(101) face of alpha-cristobalite SiO2 carrying 4.9 hydroxyls per square nanometre as single silanols, O atom (in C2H7O2Si; bonded to O and Si) of the adsorbed product of the step O-SiMe2(NMe2)* + H2O2 → O-SiMe2(OOH)* + HNMe2 (earlier: SiMe2(NMe2)2 binds at O-H and loses NMe2 as HNMe2), coverage 0.61 per nm² by HSE06 ΔSCF on r2SCAN+rVV10 geometries (remark: not checked against measurements; the product may have lower forms; less sure, as electrons probably drifted into a level that the hole pulls down) -> core-level O 1s binding-energy shift (relative to O bonded to H and O in gaseous H2O2) -2.01 eV
reduced-density amorphous InGaZnO4 (ρ = 5.24 g cm⁻³), O atom (neighbours Zn at 2.04 Å (which has 4 O), In at 2.08 Å (5 O), In at 2.14 Å (5 O), In at 2.16 Å (6 O)), defect-free, quenched sample 4 by r2SCAN ΔSCF (remark: not checked against measurements; a learned potential made the glass) -> core-level O 1s binding-energy shift (relative to its element's mean in the defect-free film) -0.33 eV
amorphous ZrO2 film on amorphous Al2O3, O atom (bonded to 3 Al at 1.81 to 1.83 Å; 2.4 Å from the defect's centre; 3.9 Å into the amorphous Al2O3 from the interface) at an O vacancy (charge 0; 5.2 Å into the amorphous Al2O3 from the interface) in a stack by r2SCAN ΔSCF on HSE06 geometries (remark: atoms' shifts narrowly missed their lab check; one small model of the interface; includes this model's interface dipole) -> core-level O 1s binding-energy shift (relative to the mean line inside the amorphous ZrO2 without the defect) 1.02 eV
a-InGaZnO (In:Ga:Zn = 1:3:6), O atom (of a hydroxyl; neighbours Ga at 1.98 Å (which has 4 O), Zn at 2.07 Å (5 O), Zn at 2.10 Å (4 O); H at 0.975 Å; 0.97 Å from the defect) at interstitial H (charge -1; as a hydroxyl; nearest metals Ga at 2.4 Å, Zn at 2.5 Å, Zn at 2.6 Å, Zn at 2.7 Å and Ga at 2.9 Å) by HSE06 ΔSCF on r2SCAN geometries (remark: a learned potential made the glass; metals trap two of the electrons, and in HSE06 such forms are almost never as stable as charge +1; includes a lasting rearrangement of the glass; without the cell's charged background, about 0.2 eV higher per unit of positive charge) -> core-level O 1s binding-energy shift (relative to its element's mean in the defect-free film) 2.14 eV
a-InGaZnO (In:Ga:Zn = 1:2:1), O atom (of a hydroxyl; neighbours Zn at 1.99 Å (which has 4 O), Zn at 2.02 Å (4 O), Zn at 2.14 Å (4 O); H at 0.966 Å; 0.97 Å from the defect) at interstitial H (charge -1; as a hydroxyl; nearest metals Zn at 2.5 Å, Zn at 2.5 Å, Zn at 2.5 Å, Ga at 3.2 Å and Ga at 3.2 Å) by r2SCAN ΔSCF (remark: a learned potential made the glass; metals trap two of the electrons, and in HSE06 such forms are almost never as stable as charge +1; includes a lasting rearrangement of the glass; without the cell's charged background, about 0.2 eV higher per unit of positive charge) -> core-level O 1s binding-energy shift (relative to its element's mean in the defect-free film) 1.64 eV
amorphous Al2O3 film on amorphous SiO2, O atom (bonded to 3 Al at 1.78 to 1.85 Å; 2.5 Å from the defect's centre; 0.7 Å into the amorphous Al2O3 from the interface) at interstitial H (charge -1; 0.3 Å into the amorphous SiO2 from the interface) in a stack by PBEsol ΔSCF on HSE06 geometries (remark: atoms' shifts narrowly missed their lab check; one small model of the interface; includes a wider rearrangement of the stack; atoms move off their sites) -> core-level O 1s binding-energy shift (relative to the same atom without the defect) -1.45 eV, initial-state part of the O 1s shift (relative to the same atom without the defect) -1.34 eV, final-state (screening) part of the O 1s shift (relative to the same atom without the defect) -0.11 eV
amorphous Al2O3 with 7.2 F per nm², O atom (bonded to N, and to Al of the surface) of intact adsorbed N2O, coverage 0.90 per nm² by r2SCAN ΔSCF on r2SCAN+rVV10 geometries (remark: not checked against measurements; one small patch, and a learned potential made the glass; the surface is metastable, as it has a lower form) -> core-level O 1s binding-energy shift (relative to O bonded to N in gaseous N2O) 0.99 eV, initial-state part of the O 1s shift (relative to O bonded to N in gaseous N2O) 2.12 eV, final-state (screening) part of the O 1s shift (relative to O bonded to N in gaseous N2O) -1.13 eV
surface-hydroxylated m-HfO2(-111) (2.3 OH_t and 2.3 OH_br per nm²), O atom (in ClOS; bonded to S, and to Hf of the surface) of reacted SOCl2 (split into ClOS (on Hf and O) and Cl (on Hf)), coverage 0.76 per nm² by PBEsol ΔSCF on r2SCAN+rVV10 geometries (remark: not checked against measurements; other products may be lower) -> core-level O 1s binding-energy shift (relative to O bonded to S in gaseous SOCl2) -1.36 eV
clean wurtzite ZnO(10-10), O atom (in ClMoO2; bonded to Mo, and to Zn of the surface) of the adsorbed product of the step MoO2Cl2 → MoO2Cl* + Cl*, coverage 0.75 per nm² by PBEsol ΔSCF on r2SCAN+rVV10 geometries (remark: not checked against measurements; the product may have lower forms; less sure, as electrons probably drifted into a level that the hole pulls down) -> core-level O 1s binding-energy shift (relative to O bonded to Mo in gaseous MoO2Cl2) -2.30 eV
a-InGaZnO (In:Ga:Zn = 1:3:2), O atom (neighbours Ga at 1.89 Å (which has 3 O), Zn at 2.02 Å (4 O), Zn at 2.04 Å (4 O), In at 2.26 Å (6 O); 2.75 Å from the defect) at interstitial H (charge -1; as H on metal; nearest metals Ga at 1.6 Å, Ga at 2.5 Å, Zn at 2.8 Å, Zn at 2.9 Å and Zn at 3.4 Å) by r2SCAN ΔSCF (remark: not checked against measurements; a learned potential made the glass; usually not the lowest form at this charge; includes a lasting rearrangement of the glass; without the cell's charged background, about 0.2 eV higher per unit of positive charge) -> core-level O 1s binding-energy shift (relative to its element's mean in the defect-free film) -0.04 eV
In2O3 in the amorphous phase, O atom (neighbours In at 2.07 Å (which has 5 O), In at 2.17 Å (6 O), In at 2.24 Å (6 O); 2.66 Å from the defect) at an O vacancy (charge +2; the missing O was bonded to 4 In; nearest metals In at 2.1 Å, In at 2.2 Å, In at 2.3 Å, In at 2.7 Å and In at 3.5 Å) by HSE06 ΔSCF on r2SCAN geometries (remark: not checked against measurements; a learned potential made the glass; the structure isn't a minimum in HSE06; includes a lasting rearrangement of the glass; without the cell's charged background, about 0.2 eV higher per unit of positive charge) -> core-level O 1s binding-energy shift (relative to its element's mean in the defect-free film) 0.13 eV
a-InGaZnO (In:Ga:Zn = 1:4:1), O atom (of those within 4 Å) whose 1s level changes most at an O vacancy holding one H (charge -1; with two electrons trapped on metals) by HSE06 ΔSCF on r2SCAN geometries (remark: not checked against measurements; a learned potential made the glass; without the cell's charged background, about 0.2 eV higher per unit of positive charge; some sites may ionize in a larger cell; some sites include a lasting rearrangement of the glass; most sites are probably less stable than at charge +1) -> core-level O 1s binding-energy shift (relative to its element's mean in the defect-free film, mean over 6 sites) -0.36 eV, core-level O 1s binding-energy shift (relative to its element's mean in the defect-free film, lowest of 6 sites) -0.76 eV, core-level O 1s binding-energy shift (relative to its element's mean in the defect-free film, highest of 6 sites) 0.26 eV
amorphous SiO2 film on amorphous InGaZnO4, O atom (bonded to 3 Si at 1.76 to 1.81 Å; 4.7 Å from the defect's centre; 5.7 Å into the amorphous SiO2 from the interface) at an O vacancy (charge +2; 3.0 Å into the amorphous SiO2 from the interface) in a stack by r2SCAN ΔSCF on HSE06 geometries (remark: atoms' shifts narrowly missed their lab check; one small model of the interface; includes a wider rearrangement of the stack; atoms move off their sites; not converged with the cell's size) -> core-level O 1s binding-energy shift (relative to the same atom without the defect) 3.02 eV
a-InGaZnO (In:Ga:Zn = 4:1:1), O atom (neighbours Ga at 1.92 Å (which has 6 O), Zn at 1.95 Å (4 O), In at 2.04 Å (6 O); 3.36 Å from the defect) at an O vacancy holding two H (charge 0; as two H on metals; the missing O was bonded to 3 In and 1 Zn; nearest metals In at 2.1 Å, In at 2.1 Å, In at 2.1 Å, In at 3.3 Å and In at 3.8 Å) by HSE06 ΔSCF on r2SCAN geometries (remark: not checked against measurements; a learned potential made the glass; includes a lasting rearrangement of the glass) -> core-level O 1s binding-energy shift (relative to its element's mean in the defect-free film) -0.21 eV
SiO2/Si(110) (model 2), O atom (bonded to 1 H at 0.96 Å and 1 Si at 1.60 Å with an angle of 127°; 3.5 Å into the amorphous SiO2 from the interface) in a stack by r2SCAN ΔSCF on HSE06 geometries (remark: atoms' shifts narrowly missed their lab check; one small model of the interface) -> core-level O 1s binding-energy shift (relative to the mean line inside the amorphous SiO2) 0.18 eV
amorphous HfO2 film on amorphous SiO2, O atom (bonded to 2 Si at 1.63 to 1.64 Å with an angle of 132°; 6.9 Å from the defect's centre; 6.0 Å into the amorphous SiO2 from the interface) at interstitial H (charge -1; 3.0 Å into the amorphous SiO2 from the interface) in a stack by r2SCAN ΔSCF on HSE06 geometries (remark: atoms' shifts narrowly missed their lab check; one small model of the interface; includes a wider rearrangement of the stack) -> core-level O 1s binding-energy shift (relative to the same atom without the defect) -0.03 eV